Simulation summary

amorphous indium gallium oxide with an atomic In:Ga ratio of 1:5, O atom (neighbours Ga at 1.85 Å (which has 4 O), Ga at 1.92 Å (4 O), Ga at 1.95 Å (4 O); 3.16 Å from the defect) at an O vacancy (charge +1; the missing O was bonded to 1 In and 2 Ga; nearest metals Ga at 1.9 Å, In at 2.2 Å, Ga at 2.4 Å, Ga at 3.4 Å and Ga at 3.7 Å) by LAK on r2SCAN geometries (remark: not checked against measurements; a learned potential made the glass; this form is never the stable one in HSE06) => isotropic ¹⁷O hyperfine coupling -48.5 MHz, principal ¹⁷O hyperfine value (smallest in size) -41.8 MHz, principal ¹⁷O hyperfine value (middle in size) -42.0 MHz, principal ¹⁷O hyperfine value (largest in size) -61.8 MHz
reaction CH3C* → CH3* + C* on Si-terminated HfSi(210) (axes b < c < a) by optB88-vdW//rev-vdW-DF2 (remark: not checked against measurements; the surface itself rearranges) => reaction energy (each species adsorbed separately) 1.13 eV
alpha-quartz SiO2 [P3221], Hg on Si's site, net spin 1 μB at charge -1 and 0 μB at charge -2, in a metastable form at charge -1 by hybrid DFT (HSE06) => mass-weighted displacement ΔQ between the charge states (-1/-2) 4.76 amu^½ Å, largest displacement of an atom between the charge states (-1/-2) 0.53 Å
Si, B_{Si}–Cr_{i} complex, charge 0, spin 5/2, about C3v symmetry, nucleus: Cr with 1 B at 2.25 Å and 9 Si at 2.47 to 2.79 Å, part of the defect and with the most spin by PBEsol on HSE06 geometries => net spin on the atom (in its Voronoi cell) 3.103 electrons
reaction of SiH(NH2)2-NHSiH3 (H-rich nitride or polysilazane model cluster) with HF2⁻ in water to break the Si–N bond, 3 extra explicit H2O, [etchant] = 1 M, associative pathway by PBE0-D3(BJ)/SMD//B3LYP-D4 (remark: this method missed its lab check) => Gibbs energy of the third intermediate relative to the separated reactants (adduct, 25 °C) 23.5 kJ/mol, Gibbs energy of the fourth transition state relative to the separated reactants (Si-N breaks, 25 °C) 34.9 kJ/mol, Gibbs energy of the product complex relative to the separated reactants (25 °C) -42.9 kJ/mol
reaction Rh(CH2CHCH2)2(CH2CCH2)* → Rh(CH2CHCH2)2* + CH2CCH2* on Si-terminated MnP-type RhSi(011) (axes b < a < c) by r2SCAN+rVV10//rev-vdW-DF2 (remark: this method puts whole depositions too far uphill) => reaction energy (each species adsorbed separately) -0.68 eV
the gas-phase reaction Zr(OH)4 → Zr(OH)3 + OH by a collision-limit estimate on ωB97M(2)//PBE0-D3(BJ) (remark: not checked against measurements) => log10 of an upper bound on the high-pressure rate constant in s⁻¹ (200 °C) -40.6, log10 of an upper bound on the high-pressure rate constant in s⁻¹ (300 °C) -30.7, log10 of an upper bound on the high-pressure rate constant in s⁻¹ (400 °C) -23.8
amorphous In-Ga-Zn oxide (In:Ga:Zn = 3:2:1), In atom (bonded to 6 O; 3.52 Å from the defect) at interstitial H (charge -1; as a hydroxyl; nearest metals Ga at 2.4 Å, Zn at 2.6 Å, In at 2.7 Å, Ga at 2.8 Å and In at 2.9 Å) by LAK on r2SCAN geometries (remark: such values missed their lab check, which had only other elements; a learned potential made the glass; it may ionize in a larger cell; metals trap two of the electrons, and in HSE06 such forms are almost never as stable as charge +1; the sign means little, as η is near 1) => quadrupole coupling C_Q of ¹¹⁵In -273 MHz
a parallel bilayer of MoSe2 on WSe2 in AbA CaC stacking, sites lettered from the bottom, anions in capitals, strained to a common lattice, doped by two symmetric gates, carriers at 300 K, atoms held fixed by r2SCAN+rVV10 (remark: not checked against measurements) => share of the carriers on layer 1 from the bottom with 3×10¹³ holes per cm² 0.62, share of the carriers on layer 2 from the bottom with 3×10¹³ holes per cm² 0.38, share of the carriers on layer 1 from the bottom with 1×10¹³ holes per cm² 0.64, share of the carriers on layer 2 from the bottom with 1×10¹³ holes per cm² 0.36, share of the carriers on layer 1 from the bottom with 0.3×10¹³ holes per cm² 0.65, share of the carriers on layer 2 from the bottom with 0.3×10¹³ holes per cm² 0.35
the gas-phase dissociative electron attachment e⁻ + TiF3(OH) → TiF3⁻ + OH by CCSD(T)//ωB97X-D3(BJ) (remark: not checked against measurements; spin-contaminated) => thermochemical threshold energy at 0 K 3.68 eV
fluorinated monoclinic ZrO2(-111), with 18.0 F per nm², reaction Zr(hfac)2* + 2 F* → Zr vacancy + ZrF2(hfac)2(g) at a top Zr atom (originally bonded to already come out onto the surface, 6.4 Å from its site, and has 6 F), in a rebuilt form of the surface, 1.33 nm² cell by HSE06-D3(BJ)//r2SCAN+rVV10 (remark: not checked against measurements; crowded by its periodic images; the surface has many rebuilt forms, and lower ones may exist; the surface is metastable, as it has a lower form) => desorption energy of the etch product 2.99 eV
amorphous In-Ga-Zn oxide (In:Ga:Zn = 10:1:1), O atom (bonded to 3 In and 1 Zn; 3.31 Å from the defect) at an O vacancy (charge +2; the missing O was bonded to 4 In; nearest metals In at 2.1 Å, In at 2.4 Å, In at 2.6 Å, In at 2.6 Å and Zn at 3.4 Å) by HSE06 on r2SCAN geometries (remark: such values missed their lab check; a learned potential made the glass) => quadrupole coupling C_Q of ¹⁷O 2.30 MHz
CH3C(CH)O/RhAl(110) with mixed Al/Rh termination by RPBE//rev-vdW-DF2 (remark: the same calculation in rev-vdW-DF2 missed its lab check) => formation energy (against CH4(g), H2O(g) and H2(g)) 3.85 eV
acid ionization of [Y(OH)3(H2O)4] to [Y(OH)4(H2O)2]⁻ and H⁺ with loss of H2O in aqueous solution by ωB97M-V/SMD//B3LYP-D4 with 12 explicit outer waters (remark: this method missed its lab check; the method's mean absolute error on like measurements is 1.6 log units) => pKa at 25 °C 11.7, standard Gibbs energy of reaction at 25 °C 66.6 kJ/mol
threefold-coordinated Ga atom with one dangling bond and three N neighbours, near the interface between HfO2 and GaN(0001), 0.7 Å into the GaN from interface 1, the Ga face, (0001), of GaN against HfO2, total charge 0, reaction: Ga• + H2 → Ga-H + H by RPBE (remark: one path at one site in one model; the end was held apart, and is no minimum; the released atom ends up bonded, not free; a doubtful saddle; no saddle lies above both ends; not checked against measurements) => reverse barrier 0.00 eV
gas-phase dissociative ionization e⁻ + IrCp(C2H4)(CO) → IrCp(C2H4)⁺ + CO + 2 e⁻ by ωB97M-V//ωB97X-D3(BJ) (remark: not checked against measurements; far from the other functionals) => thermochemical threshold energy at 0 K 9.30 eV